Q: What does DFT (r2SCAN) give for AmCm3V4O16 [C222]?
A: The M_tot is 1 μB per formula unit and the magnetization is 0.034 T.

Task: estimate the DFT (r2SCAN) result for ZrTiZnAl [P4mm].
Answer: average QTAIM atomic volume of Zr 16.7 Å3, average QTAIM atomic volume of Ti 13.0 Å3, average QTAIM atomic volume of Zn 19.3 Å3 and average QTAIM atomic volume of Al 20.2 Å3

Q: What does DFT (r2SCAN) give for Mg₃N₂ (trimagnesium dinitride) [P6₃/mmc]?
A: The ΔE_hull is 67 meV/atom, the E_coh is 3.80 eV per atom and the mass density is 2.68 g/cm3.
In the lab, Mg3N2 (Ia-3) shows a cohesive energy of 442.96 kcal/mol (enthalpy of atomisation at 298.15 K) and a density of 2.712 g/cm³ (298 K).

Q: What does r2SCAN+rVV10 give for RbCdP [P6₃/mmc]?
A: The CBM effective mass is 0.09 m_0.

Q: What does r2SCAN+rVV10 shifted to the HSE06 gap give for cubic Rb3Bi [Fm-3m]?
A: The n∞ is 2.77, the optical permittivity ε_opt is 7.69, the RI at 589 nm is 3.52, the direct absorption onset at α = 1 μm⁻¹ is 0.82 eV, the computed onset–gap separation (E_onset − E_gap) is 0.18 eV and the direct absorption onset at α = 10 μm⁻¹ is 1.87 eV.

Q: What does DFT (r2SCAN) give for YNi₃Al₉ [R32]?
A: The electron population outside the atomic regions per formula unit is 0.54.

Task: estimate the DFT (r2SCAN) result for Sr₂RhAg [P2₁/m] (remark: metallic, and in good metals electrons carry most of the heat).
Answer: Pugh's ductility index (B/G) 2.06, P-wave velocity VP 3.32 km s⁻¹, shear-wave speed cs 1.80 km s⁻¹, average sound speed v_avg 2.01 km s⁻¹, Debye temperature θD 197 K and minimum lattice thermal conductivity 0.42 W/mK

Q: What does r2SCAN+rVV10 give for Sn3GeSe4 [Pm]?
A: The second-order elastic constant C44 is 18.4 GPa, the second-order elastic constant C55 is 21.2 GPa, the second-order elastic constant C66 is 35.9 GPa, the second-order elastic constant C15 is -0.5 GPa, the second-order elastic constant C25 is 1.1 GPa and the second-order elastic constant C35 is 1.4 GPa.

Q: What does r2SCAN+U give for ZrVO4 [P21/c]?
A: The Pugh's ductility index (B/G) is 2.11, the P-wave velocity VP is 8.52 km s⁻¹, the shear-wave speed cs is 4.59 km s⁻¹, the average sound speed v_avg is 5.12 km s⁻¹, the Debye temperature θD is 680 K and the minimum lattice thermal conductivity is 2.0 W/mK.

Q: What does DFT (r2SCAN) give for NiInSb [F4̄3m]?
A: The unscreened Drude plasma frequency ħω_p is 5.08 eV, the lowest plasmon excitation energy is 14.41 eV, the αs (opaque sample) is 43 %, the daylight transmittance of a 10 nm film is 15 % and the average interband ε₂ between 800 and 2500 nm is 16.

Task: estimate the DFT (r2SCAN) result for YNi₃ZnAl [P2/m].
Answer: distance between the nearest nickel and aluminum atoms 2.45 angstrom, Ni–Ni nearest-neighbor distance 2.45 angstrom, distance between the nearest nickel and zinc atoms 2.51 angstrom and distance between the nearest yttrium and nickel atoms 2.86 angstrom

Task: estimate the r2SCAN+U result for alluaudite-type NaMn₃(HPO₄)₂(PO₄).
Answer: average QTAIM atomic volume of Na 8.6 Å3, average QTAIM atomic volume of Mn 10.2 Å3, average QTAIM atomic volume of H 1.3 Å3, average QTAIM atomic volume of P 2.8 Å3 and average QTAIM atomic volume of O 14.9 Å3

Q: What does DFT (r2SCAN) give for Fe₃Ni [I4/mmm]?
A: The N_3d(EF) of Fe in states/(eV·Fe atom) is 0.41 and the N_3d(EF) of Ni in states/(eV·Ni atom) is 0.37.

Task: estimate the DFT (r2SCAN) result for CsBa₂Al₂F₁₁ [I4/mmm].
Answer: mean net atomic charge of Cs from Bader analysis 0.95 e, mean net atomic charge of Ba from Bader analysis 1.75 e, mean net atomic charge of Al from Bader analysis 2.63 e and mean net atomic charge of F from Bader analysis -0.88 e

Q: What does hybrid DFT (HSE06) give for Na₂MnSe₃ [C2/m]?
A: The computed Eg is 0.7 eV.

Q: What does DFT (r2SCAN) give for MgPtAu [Cm]?
A: The CIELAB lightness is 80, the CIE a* is 2, the CIELAB b* is 4 and the colour coordinate C* (CIELAB) is 4.